## freestanding ZnO thin film with (11-20) orientation and 10 cation layers derived from the wurtzite structure (P63mc), 2 F in place of one O, substitution density 1 per 29 Å² on each surface
r²SCAN+rVV10 results
remark: not checked against measurements
average nearest-neighbour bond length in cation plane 1 counted inwards from the surface (mean of upper and lower faces): 1.923 Å
average nearest-neighbour bond length in cation plane 2 counted inwards from the surface (mean of upper and lower faces): 1.960 Å
average nearest-neighbour bond length in cation plane 3 counted inwards from the surface (mean of upper and lower faces): 1.970 Å
average nearest-neighbour bond length in cation plane 4 counted inwards from the surface (mean of upper and lower faces): 1.968 Å
average nearest-neighbour bond length in cation plane 5 counted inwards from the surface (mean of upper and lower faces): 1.969 Å

## bare W(110), reaction [C5H7O2]* + Mo(NMe2)4 → NMe2* + [C5H7O2]Mo(NMe2)3* (Mo(NMe2)4 = tetrakis(dimethylamido)molybdenum) at a full inhibitor layer of acetylacetone (enol) (bound by Hacac → C5H7O2* + ½ H2; 2.7 per nm²), 1.48 nm² cell, gas at 10 Pa
transition-state theory on r²SCAN+rVV10 results
remark: not checked against measurements; from a constrained structure, not a true saddle; the final products' energy is unknown; with estimated vibrations
log10 of net reaction events per site per second at 150 °C, disregarding competing reactions: -49.5
log10 of net reaction events per site per second at 250 °C, disregarding competing reactions: -41.2
log10 of net reaction events per site per second at 350 °C, disregarding competing reactions: -35.6

## Ta in place of one Rh atom 2.2 Å below the stepped Rh(211) surface
RPBE on rescaled rev-vdW-DF2 geometries results
remark: the same calculation in rev-vdW-DF2 missed its lab check on pure metals
E_f(Ta_Rh) with respect to solid Ta and Rh: -2.36 eV
E_seg (vs. equivalent site 4.5 Å deep, negative when this site is preferred): -0.49 eV

## alpha-quartz SiO2, substitutional Ge impurity at the Si site, charge -1, spin 1/2, about C1 symmetry, nucleus: O with 1 Si at 1.59 Å and 1 Ge at 1.80 Å, 1.8 Å from the atom with the most spin
PBEsol on HSE06 geometries results
remark: a lower, rearranged state exists
Fermi contact hyperfine coupling a_iso of ¹⁷O: -47.8 MHz
¹⁷O anisotropic HFCC A_aniso (A∥ = A_iso + 2A_aniso): -4.88 MHz
e²qQ/h for ¹⁷O: -5.57 MHz
spin density integrated over the atom's Voronoi cell: 0.034 electrons

## GaAs(110), with one OH on each top Ga and one H on each top As, etch step *Ga + *AsH2 + HF(g) → *Ga-F + AsH3(g) (HF turning AsH2 into AsH3; once the site has reacted with 1 HF), in-plane supercell area: 1.35 nm2
r²SCAN+rVV10 results
remark: not checked against measurements; a surface atom is also pulled from its site; the surface is metastable, as it has a lower form
energy of the separated products relative to the separated reactants: -0.30 eV
reaction energy with products still adsorbed, relative to the separated reactants: 0.03 eV

## cubic Y2O3 (Ia-3), substitutional Ag impurity at the Y site, at the 8a Wyckoff position with 6 O nearest neighbours, average distance 2.28 Å
DD-RSH-CAM results
ZPL (e⁻ capture at q = -1): 3.91 eV
dFC (electron capture, initial charge state -1): 1.51 eV
avg. phonon energy (e⁻ capture at q = -1): 56 meV
S (Huang–Rhys, lower bound) for e⁻ capture at q = -1: 27.2
classical barrier for nonradiative electron capture in the -1 charge state: 0.95 eV
PL peak position for radiative electron capture by the -1 charge state: 2.39 eV

## the gas-phase dissociative ionization e⁻ + TiCpMe → TiMe⁺ + Cp + 2 e⁻
B2GP-PLYP-D3(BJ)//ωB97X-D3(BJ) results
remark: not checked against measurements
thermochemical onset at 0 K: 10.76 eV

## Al3Sc (Pm-3m), substitutional Ni impurity at the Sc site
PBEsol on r²SCAN geometries results
remark: not checked against measurements
E_sol(Ni), μ_Ni = E_bulk(Ni), μ_Sc = E_bulk(Sc): 1.97 eV

## RuAl (Pm-3m), under [211] uniaxial tensile stress
r2SCAN meta-GGA results
remark: this method missed its lab check; run without spin, though a magnetic state lies lower at the highest stress; in r2SCAN an instability sets in before the peak
ideal tensile strength (first maximum of the true stress): 27.6 GPa
normalised ideal strength σid/E: 0.090

## reaction N2H4* → 2 NH2* on Mo(110) precovered with 1.7 PhEt per nm², 1.75 nm² cell, PhEt: ethylbenzene
harmonic transition-state theory on r²SCAN+rVV10//rev-vdW-DF2 results
remark: the same calculation in rev-vdW-DF2 missed its lab check on clean surfaces' barriers; the search may have missed a lower arrangement of the layer
decadic logarithm of the forward rate coefficient in s⁻¹ at 200 °C: 9.9
decadic logarithm of the forward rate coefficient in s⁻¹ at 300 °C: 10.6
decadic logarithm of the forward rate coefficient in s⁻¹ at 400 °C: 11.0
log10 of the reverse reaction rate per site in s⁻¹ at unit coverages and 300 °C: -16.7

## gaseous RuCpEt(CO), name: carbonyl(cyclopentadienyl)(ethyl)ruthenium
ωB97X-D3(BJ) results
shortest centre–ligand Ru–C bond distance: 1.859 Å
longest center-to-ligand Ru–C distance: 2.239 Å
C-Ru-C bond angle: 91 deg
C-Ru-Cp angle (min.): 128 deg
greatest angle between the Ru–C and Ru–Cp vectors: 129 deg

## amorphous Si3N4 with 4.3 NH2 and 4.3 NH per nm², etch step (*N)2(*NH)Si(NH2) + H2O(g) → (*N)(*NH)Si(NH2)(OH) + *NH (H2O breaking the Si-N back bond (to *N)), at the Si that starts bonded to N at 1.71, N at 1.71, N at 1.81 and N at 1.85 Å, whose 1.85 Å bond breaks, 1.16 nm² cell
HSE06-D3(BJ)//r²SCAN+rVV10 results
remark: r2SCAN+rVV10 missed its lab check on barriers; a higher saddle may lie on the way; its edge-sharing tetrahedra may be unusually reactive; one patch of a glass that a learned potential made; one site of one small amorphous model; the surface is metastable, as it has a lower form
Ea (from the adsorbed state): 1.57 eV
transition-state energy relative to the separated reactants: 0.89 eV
reverse barrier: 2.79 eV

## Mo2N (I4_1/amd), suspended (100)-oriented film, 0.43 nm in thickness,, 2-layer slab at 300 K, current in the [001] direction
PBEsol on rescaled r²SCAN geometries results
remark: not checked against measurements
Sharvin conductance per unit width: 5.22 G₀/nm
ballistic conductance per unit cross-sectional area: 0.957 ×10¹⁵ S/m²
ballistic conductance per area normalized to the bulk value: 1.07
conductivity relative to bulk at the same constant relaxation time: 0.827

## amorphous TiO2 with 4.1 OH per nm², reaction O-[C5H13O2Si]* + Hf(NMe2)4 → O-Hf(NMe2)3* + [C5H13O2Si]NMe2 (Hf(NMe2)4 = tetrakis(dimethylamido)hafnium) at a full inhibitor layer of trimethoxy(propyl)silane (bound by Si(nPr)(OMe)3 + H* → SiC5H13O2* + CH4O; 2.0 per nm²), 1.46 nm² cell, gas at 10 Pa
transition-state theory on HSE06-D3(BJ)//r²SCAN+rVV10 results
remark: not checked against measurements; from a constrained structure, not a true saddle; one patch of a glass that a learned potential made; the separated products may be too high; with estimated vibrations
log10 of net reaction events per site per second at 150 °C, disregarding competing reactions: -8.1
log10 of net reaction events per site per second at 250 °C, disregarding competing reactions: -7.7
log10 of net reaction events per site per second at 350 °C, disregarding competing reactions: -7.4

## otherwise unpassivated GaN(10-10) surface, reaction CH3* + H* → CH4(g) (recombinative desorption) at two bonded surface atoms (Sc-CH3 and N-H), 1.32 nm² simulation cell
HSE06-D3(BJ)//r²SCAN+rVV10 results
remark: r2SCAN+rVV10 missed its lab check on barriers
energy barrier: 1.07 eV

## tetragonal (P42/nmc) ZrO2 with Sc on 6.25% of the cation sites and compensating vacancies on 1.56% of the O sites, clamped to the polar phase's (001) plane at 0% biaxial strain, in its own lowest orientation, one quasi-random Zr30Sc2O63 cell
r2SCAN meta-GGA results
remark: the same calculation in r2SCAN+rVV10 missed its lab check
tr(ε^S)/3 (static, relative): 57.4
static εzz at fixed strain, z along the film normal and the fourfold axis normal to z: 74.9
smallest eigenvalue of the static εr tensor at zero strain change: 18.9
middle principal static relative permittivity at fixed strain: 69.7
ε_max^S (static, largest principal value): 83.6

## amorphous InGaZnO4 (cooled at 270 K/ps), O atom (neighbours Zn at 2.01 Å (which has 4 O), Zn at 2.06 Å (4 O), In at 2.21 Å (5 O), In at 2.22 Å (5 O)), defect-free, quenched sample 8
r2SCAN meta-GGA results
remark: not checked against measurements; a learned potential made the glass
O 1s binding energy shift in the initial-state approximation, relative to the O mean in the pristine film: 0.47 eV

## β-ZrF4 (100) facet, reaction ZrBr* + F* + SiBr4(g) → ZrBr2* + SiFBr3(g) at a top Zr atom (originally bonded to 6 F), in-plane supercell area: 1.54 nm2
rev-vdW-DF2//r²SCAN+rVV10 results
remark: not checked against measurements; a state may be metastable
reaction energy of the ligand's uptake: -0.05 eV

## interstitial H near the interface of amorphous Al2O3 on amorphous InGa3Zn2O8, 1.9 Å into the amorphous Al2O3 from interface 1, bonded to 1 O at charge +1, bonded to 1 Ga at charge -1
r2SCAN meta-GGA results
remark: one site in one model; one charge is only metastable; its depth differs with its charge; the same calculation in HSE06 missed its lab check
thermodynamic transition level ε(+1/-1) relative to the valence band maximum of amorphous InGa3Zn2O8: 2.58 eV

## AlSb (F-43m), N on Sb's site, with the pure elements as reservoirs
HSE06 hybrid DFT results
remark: not checked against measurements
E_form (EF at midgap): 0.85 eV
most stable charge state with the Fermi level at midgap: 0.00 e
ΔEf(q = 0) with the Fermi energy at the VBM: 0.85 eV
ΔEf(q = -1) with the Fermi energy at the VBM: 2.17 eV
ΔEf(q = -2) with the Fermi energy at the VBM: 3.79 eV

## thermal atomic layer deposition of iridium on Ir(111) from iridium acetylacetonate (Ir(acac)3) and Si2H6, doses: 10 Pa for 2 s then 100 Pa for 10 s, with 5 s purges, acac: acetylacetonate
a mean-field microkinetic model on r²SCAN+rVV10//rev-vdW-DF2 (worse than guessing on published processes) results
remark: this model missed its lab check; the model has no sink for the precursor's carbon, so any that stays limits growth; no growth of Ir, with solid SiC favoured; that may be false, as this functional puts deposition too far uphill
net growth per cycle (GPC) of Ir at 300 °C: 0.00 atoms/nm²
net growth per cycle (GPC) of Ir at 400 °C: 0.00 atoms/nm²

## CH2CHCH2O_ads on copper (111)
r²SCAN+rVV10//rev-vdW-DF2 results
remark: the same calculation in rev-vdW-DF2 missed its lab check
formation energy w.r.t. CH4(g) + H2O(g) + H2(g): 3.43 eV

## a-InGaZnO (In:Ga:Zn = 1:2:1), Zn atom (bonded to 4 O; 2.92 Å from the defect) at an O vacancy (charge +2; the missing O was bonded to 1 Ga and 3 Zn; nearest metals Zn at 2.2 Å, Zn at 2.4 Å, Ga at 2.7 Å, Zn at 2.9 Å and In at 3.5 Å)
r2SCAN meta-GGA results
remark: not checked against measurements; a learned potential made the glass; without the cell's charged background, about 0.2 eV higher per unit of positive charge; with the core hole its sign may differ
Zn 1s binding energy shift in the initial-state approximation, relative to the Zn mean in the pristine film: 0.37 eV
initial-state Zn 1s core-level shift (CLS) from the same atom's binding energy in the pristine structure: 0.61 eV

## breakdown of SiH2CH2CHCH2 already adsorbed on Ni/Si-terminated NiSi(111) into CH2CHCH2* and SiH2*
r²SCAN+rVV10//rev-vdW-DF2 results
remark: the same calculation in rev-vdW-DF2 missed its lab check
activation barrier relative to the adsorbed reactant: 0.82 eV